Computed values

r2SCAN predicts that the (321) facet of Mn-In compound MnIn4 in Im-3m, cubic (remark: perhaps lowered by a distortion) has a surface energy per unit area of 0.75 J m⁻².
r2SCAN predicts that the (10-10) surface of 6H-BaTcO3 in P63/mmc has a surface energy per unit area of 1.38 J m⁻².
r2SCAN predicts that the (010) facet of Hf-V-Mo compound HfVMo in Imma, orthorhombic has a surface energy per unit area of 2.69 J m⁻².
r2SCAN+rVV10 gives the (001) surface of Sr2GeN2 in Cmce a surface energy per unit area of 0.84 J m⁻².
r2SCAN+rVV10 predicts that the (100) facet of skutterudite CoAs3 in Im-3, cubic (NM calculation) (remark: may be polar) has a surface energy per unit area of 1.41 J m⁻².
r2SCAN gives the (112) facet of sodium niobium selenide NaNb6Se8 in I-42m, tetragonal (remark: perhaps lowered by a distortion) a surface energy per unit area of 0.36 J m⁻².
r2SCAN gives the (221) surface of La3GaO6 in Cmc21 a surface energy per unit area of 0.97 J m⁻².
r2SCAN predicts that the (210) facet of iron cobalt silicide FeCoSi in Pnma, orthorhombic has a surface energy per unit area of 1.83 J m⁻².